Computed values

Formula	Space group	Case	Functional	Remark	Result
4H-SiC	-	point defect Ta_C, off-center Ta_C at the k site of the 4H polytype, q = +2, 1 unpaired electron, 1×10²⁰ defects cm⁻³, without phonon-carrier scattering, isotropic average	HSE06 (partly with r²SCAN force constants) + T-matrix and Boltzmann transport	the same calculation in r2SCAN missed its lab check on dopants that give free carriers; the defect's scattering is probably a little low; leaves out scattering by the defect's spin or reorientation; from a small supercell, whose images affect the defect strongly	suppression of the phonon thermal conductivity at 300 K 79 %; increase in thermal resistivity at 300 K 8.1 m K/kW
cassiterite (SnO2)	-	(In_Sn + In_Sn) complex, charge +1, spin 3/2, about C1 symmetry, nucleus: Sn with 6 O at 2.01 to 2.16 Å, 5.17 Å from the atom with the most spin	HSE06	a lower, rearranged state exists; a state with opposed spins is lower; the ground state is unsure	local spin population from Voronoi analysis -0.006 electrons; s-orbital spin population in the atom's PAW sphere -0.003 electrons; Np↑ − Np↓ in the atom's PAW sphere -0.007 electrons; Nd↑ − Nd↓ in the atom's PAW sphere -0.003 electrons; f-electron spin density integrated over the atomic PAW sphere 0.001 electrons
As on Ga's site near the interface of Al2O3 on In0.5Ga0.5As(110)	-	0.9 Å into the In0.5Ga0.5As from interface 2, the lower (110) face of In0.5Ga0.5As against Al2O3, at a site bonded to 3 As + 1 O, Fermi level at the VBM of In0.5Ga0.5As, against grey As and α-Ga	HISS	one site in one model; a hybrid's energy for a metal is a doubtful reference; not checked against measurements	formation energy of the defect with charge q = 0 1.21 eV
freestanding (010)-oriented ZrO2 thin film 6 cation layers thick, cut from the ferroelectric orthorhombic Pca2_1 phase	-	polar axis [001], 1 added O (peroxo) per side per 27 Å² cell	LDA on r²SCAN+rVV10 geometries	not checked against measurements; the bare film is only metastable	adsorption energy per O atom as peroxide, relative to the bare film and O2 (negative if favorable) -0.023 eV
a-In–Ga–Zn–O with cation ratio In:Ga:Zn = 10:1:1	-	O vacancy (charge +1; the missing O was bonded to 3 In; nearest metals In at 2.2 Å, In at 2.3 Å, In at 2.8 Å, Zn at 3.6 Å and In at 3.7 Å)	r2SCAN	not checked against measurements; a learned potential made the glass; it may ionize in a larger cell; this form is never the stable one in HSE06	square root of the second central moment of the full EPR spectrum due to In, Ga and H hyperfine interactions 305.9 mT; rms EPR linewidth ΔB_rms (whole pattern, In, Ga and H hyperfine structure, top-contributing nucleus left out) 97.2 mT; effective fraction of the ~180-atom cell over which the spin is delocalised (participation ratio) 0.062
ZrSi2	Cmcm	point defect Mo_i	optB86b-vdW on r²SCAN geometries	not checked against measurements	dissolution energy of Mo, referenced to bulk Mo 1.51 eV
ZrSSe stacked AbC AcB on a ZrS2 layer, its S side down and Se side up (S-Zr-Se)	-	stacking sequence read from the bottom up, capital letters denote anions, lattice-matched by strain	rev-vdW-DF2	not checked against measurements	vacuum-aligned VBM (upper-side vacuum) -5.947 eV; EC − E_vac,top -5.445 eV
Aurivillius-phase SrBi2Ta2O9	Cmc2_1	point defect Pt_i	r²SCAN with HSE06 band edges	a lower state may be missing; spin-orbit coupling matters here, and is left out; less sure for a partly filled d or f shell; the host's gap is unsure	(2+/4+) defect level above the top of the valence band 1.34 eV; (2+/4+) defect level below the bottom of the conduction band 2.42 eV
Ti–O bond-breaking step in the wet etching of TiO2 (modeled by the Ti(OH)3-OTi(OH)3 cluster) by aqueous HO2⁻ with retention of the etchant's O–O bond	-	3 additional explicit waters, etchant concentration 1 mol/L, via initial coordination of the entering group to the metal	PBE0-D3(BJ)/SMD//B3LYP-D4	this method missed its lab check; includes the metal's uptake of water; the metal may hold too few waters; forms with a further bridge, which can be much lower, were left out	Gibbs free energy of the first transition state (Ti-O bond formation) relative to the separated reactants at 25 °C -19.8 kJ/mol; ΔG of the first intermediate (bond unbroken, new non-aqua ligand on the metal) vs. separated reactants at 25 °C -20.9 kJ/mol
formation of PtH(CH3)3(CO)2 from Pt(CH3)2(CO)2 and CH4 by gas-phase oxidative addition	-	-	PW6B95-D3(BJ)//ωB97X-D3(BJ)	the same calculation in ωB97M-V missed its lab check on transition metals' reaction enthalpies; the path may end in a higher isomer of the product	ΔH of reaction at 298 K 155.2 kJ/mol
first-formed intermediate of Si-Si bond scission in SiF3-SiH3 (cluster model of silicon) by NH2O⁻ in aqueous solution	-	3 further explicit waters, etchant at 1 mol/L, associative path; at this point: adduct	B3LYP-D4/C-PCM	-	length of the Si–Si bond to the leaving group 2.354 Å; silicon–nitrogen distance in the new bond 1.969 Å; new bond–leaving group bond angle 91 degrees
bare Mo(110)	-	band of the rock of CH3 bonded to three Mo (mixed with the torsion of CH3 bonded to three Mo; the lower in wavenumber of 2 such; one mode per cell) at the reacting site after the step AlMe2(OiPr) → AlMe(OiPr)* + Me*, 1.1 nm² cell	rev-vdW-DF2	not checked against measurements; the product may have lower forms	infrared intensity I⊥ (per cell, field perpendicular to the surface plane) 0.0 km/mol
a-InZnO (In:Zn = 1:3)	-	O atom (neighbours Zn at 1.92 Å (which has 4 O), Zn at 1.98 Å (4 O), In at 2.05 Å (6 O), In at 2.10 Å (5 O)), pristine, quenched model 5, 1 eV broadening, energies calibrated against the measured ZnO peak	r²SCAN with half a core hole	such values missed their lab check; a learned potential made the glass	O K-edge absorption threshold (taken at a cross-section of 0.25 Mb) 531.79 eV; O K-edge absorption centroid position in the 528–548 eV window 539.19 eV; E_peak (O K-edge XAS, peak 1 of 4) 533.8 eV; photon energy of O K-edge absorption peak 2 of 4 535.8 eV; E_peak (O K-edge absorption, peak 3 of 4) 540.0 eV; O K-edge NEXAFS peak position (4th of 4) 546.1 eV
adsorbate-free GaN(10-10)	-	band of the antisymmetric C-H stretch of CH3 bonded to Si (the 3rd highest in wavenumber of 3 such; 2 modes per cell) at the reacting site after the step SiMe3(NMe2) → SiMe3* + NMe2*, computational cell 1.0 nm² in area	r²SCAN+rVV10	the product may have lower forms	average length of the bonds undergoing the stretching vibration 1.099 Å; interatomic force constant along the bond axis, from the Cartesian Hessian 28.9 eV/Å²
one Re atom on suspended single-layer 1H-MoTe2 with two vertically aligned Te vacancies, one per face	-	-	RPBE on r²SCAN+rVV10 geometries	not checked against measurements; the path didn't fully converge; may not be converged; leaving the opening costs more	activation energy for penetration of the sheet from the site where it lands 0.42 eV
Cu	Fm-3m	step running along the [010] direction on the (100) facet, no reconstruction, monolayer-high	PBEsol	not checked against measurements; not resolved from the numerical error	prefactor A of the repulsive energy per unit length A/w² between steps a distance w apart 91 meV Å
HF2⁻-mediated Ta–O bond scission in the Ta2O5 model cluster TaO(OH)2-OTaO(OH)2 in water	-	no further explicit solvent waters, etchant at 1 M, metal binds the new group first	ωB97M-V/SMD//B3LYP-D4	this method missed its lab check; the change with temperature is unreliable; rough, as its top isn't a saddle; the metal has fewer neighbors than in many solids, so may react far more easily than its film; the metal may hold too few waters; with so few waters the barrier may be far off; ωB97M-V's barriers on metals are below measured ones; forms with a further bridge, which can be much lower, were left out	largest free energy barrier at 80 °C measured from the reactants or any preceding minimum 52.2 kJ/mol; log₁₀(k_TST/s⁻¹) per bond (80 °C, [etchant] = 1 M) 5.1
Al(dmap) adsorbed on Al/Ni-terminated NiAl(110) precovered with 3.2 Al(CH3) per nm²	-	0.94 nm² cell, dmap: 1-dimethylamino-2-propoxide	RPBE//rev-vdW-DF2	the same calculation in rev-vdW-DF2 missed its lab check on clean surfaces	formation energy w.r.t. Al(s) + CH4(g) + H2O(g) + NH3(g) + H2(g) 4.77 eV; weakening of adsorption relative to the clean surface (positive if weaker) 0.76 eV
beta-Si3N4	-	(C_Si + Ti_Si) complex, charge -3, spin 1/2, about C1 symmetry, nucleus: Si with 4 N at 1.67 to 1.76 Å, 3.32 Å from the atom with the most spin	HSE06	the isotropic part lacks core polarization	weakest principal silicon-29 hyperfine coupling -21.1 MHz; middle principal silicon-29 HFC value by magnitude -21.2 MHz; largest-magnitude principal component of A(²⁹Si) -25.4 MHz
hydroxylated (0001) surface of hexagonal La2O3 with 10.0 OH groups per nm²	-	surface O atom (bonded to H and 2 La, and to In of the adsorbate; donating an H bond to O; 0.2 Å above the adsorbate-free surface's top heavy atom) beside the adsorbed product of the step O-H* + InMe3 → O-InMe2* + CH4, adsorbed at a surface density of 0.83 × 10¹⁴ per cm²	r²SCAN+rVV10	one of several forms of this termination; the surface is metastable, as it has a lower form; the product may have lower forms	interatomic distance between bonded O and H atoms 0.98 Å; length of the shortest oxygen–lanthanum bond 2.56 Å; longest O–La bond 2.75 Å; O–In bond length to the adsorbate 2.16 Å; H···O hydrogen-bond length (as donor) 1.77 Å
a-In–Ga–Zn–O with cation ratio In:Ga:Zn = 2:1:3	-	Ga atom (bonded to 4 O; 3.72 Å from the defect) at an O vacancy (charge +2; the missing O was bonded to 3 In and 1 Zn; nearest metals In at 2.3 Å, In at 2.3 Å, In at 2.4 Å, Zn at 2.8 Å and Zn at 3.3 Å)	LAK on r²SCAN geometries	such values missed their lab check; a learned potential made the glass	nuclear quadrupole coupling constant C_Q of ⁷¹Ga -11.4 MHz
all-amorphous HfO2-on-Al2O3 stack	-	O atom (bonded to 3 Al at 1.78 to 1.93 Å; 4.3 Å from the defect's centre; 5.1 Å into the amorphous Al2O3 from the other interface) at an O vacancy (charge +2; 4.2 Å into the amorphous Al2O3 from the interface) in a stack	PBEsol ΔSCF on HSE06 geometries	atoms' shifts narrowly missed their lab check; one small model of the interface; includes a wider rearrangement of the stack	O 1s chemical shift from the average binding energy in the bulk-like region of the amorphous Al2O3 in the absence of the defect 0.88 eV; initial-state term of the O 1s XPS chemical shift, measured from the mean peak position within the amorphous Al2O3 layer of the model without the defect 0.88 eV; O 1s binding energy shift arising from final-state effects, relative to the average line inside the amorphous Al2O3 in the absence of the defect 0.00 eV
a-InGaO (In:Ga = 1:5)	-	Ga atom (bonded to 4 O at 1.80 to 1.88 Å), melt-quench model no. 6, without defects	LAK on r²SCAN geometries	such values missed their lab check; a learned potential made the glass	nuclear quadrupole coupling constant C_Q of ⁷¹Ga -15.6 MHz
Os2Al3	I4/mmm	suspended (001)-oriented film, 1.42 nm in thickness,, atomic layers: 10, termination: Al on Os (both surfaces), as-cut outer layer spacing: 1.26 Å	PBEsol + non-self-consistent spin-orbit coupling on rescaled r²SCAN geometries	-	density of states at the Fermi level 0.260 states/(eV atom)
an As vacancy near the interface of Al2O3 on Ga-terminated GaAs(001)	-	7.6 Å into the GaAs from interface 1, the upper cation-terminated (001) face of GaAs against Al2O3, at a site bonded to 4 Ga	r2SCAN	one site in one model; the same calculation in HSE06 missed its lab check	thermodynamic charge transition level ε(+1/-1) referenced to the GaAs valence band maximum 0.44 eV
hydroxylated α-Al2O3 substrate, (0001) face, bridging OH site density 15.3 nm⁻²	-	reaction O-H* + O-Si(SiCl3)Cl2* → (O)2Si(SiCl3)Cl* + HCl (later ligand exchange; following O-H* + Si2Cl6 → O-Si(SiCl3)Cl2* + HCl; the grafted Si is bonded to one O and two OH of the surface; SiCl3 = trichlorosilyl), slab model with a 1.37 nm² lateral cell	RPBE//r²SCAN+rVV10	not checked against measurements	reaction energy to separated products at the most favorable site found -0.05 eV
F-terminated Ge(110) with one F per top-layer Ge atom	-	etch step Cl2(g) → Cl (on its neighbour Ge) + Cl (on the site's own Ge), with the surface's Ge-Ge (the named bond) parted (the first reaction of Cl2 near the Ge-Ge chain bond of (*Ge)(*GeF)GeF2; once the site has reacted with 1 F2), periodic surface cell, 1.36 nm² in area	rev-vdW-DF2//r²SCAN+rVV10	r2SCAN+rVV10 missed its lab check on barriers; another bond may react more easily	E(TS) − E(adsorbed state) 0.22 eV; transition-state energy relative to the separated reactants -0.07 eV; reverse reaction barrier 2.02 eV; overall activation energy, taken as the largest climb from any state to a later one 0.22 eV
α-cristobalite SiO2(101) surface with 4.9 single silanol groups/nm²	-	reaction O-H* + SiCl4 + pyridine → O-SiCl3* + pyridine·HCl (first ligand exchange), simulation box cross-sectional area: 1.63 nm2	rev-vdW-DF2//r²SCAN+rVV10	not checked against measurements	co-adsorption energy of both molecules before reaction, negative if bound -1.31 eV; reaction energy with reactants and products at infinite separation -0.77 eV; E(separated products) − E(separated reactants) at the best site found -0.98 eV; relative energy of the adsorbed product state before desorption (separated reactants = 0) -1.93 eV; desorption energy of the gas-phase product 1.17 eV
the (60-61) twin boundary in WC-type TaN	-	-	r2SCAN	a lower structure may exist	largest interstitial void radius, measured to the nearest nucleus 2.15 Å
a-In–Ga–Zn–O with cation ratio In:Ga:Zn = 1:4:1	-	Ga atom (bonded to 4 O at 1.83 to 1.93 Å), melt-quench model no. 4, without defects	LAK on r²SCAN geometries	such values missed their lab check; a learned potential made the glass	nuclear quadrupole coupling constant C_Q of ⁷¹Ga 17.9 MHz
cubic BAs	F-43m	As on B's site next to a vacancy of B, in its lowest form at each charge	HSE06	the spin is unsure; not checked against measurements	(+1/0) charge transition level above the VBM at -1.5% hydrostatic volume change 0.278 eV; (+1/0) charge transition level above the VBM at +1.5% hydrostatic volume change 0.319 eV; thermodynamic transition level +1/0 above the valence band edge for -2% biaxial strain on (001), in the most stable defect orientation 0.228 eV; thermodynamic transition level +1/0 above the valence band edge for +2% biaxial strain on (001), in the most stable defect orientation 0.136 eV; (+1/0) charge transition level above the VBM at -1% strain under uniaxial stress along [110], most favorable defect orientation 0.188 eV; (+1/0) charge transition level above the VBM at +1% strain under uniaxial stress along [110], most favorable defect orientation 0.248 eV
uncovered (111) face of nickel	-	band of the symmetric Mo-O stretch of O bonded to Mo and Ni (one mode per cell) at the reacting site after the step MoO2Cl2 → MoO2Cl* + Cl*, computational cell 0.8 nm² in area	rev-vdW-DF2	such values missed their lab check in r2SCAN+rVV10; the product may have lower forms	vibrational frequency in the harmonic approximation 815 cm⁻¹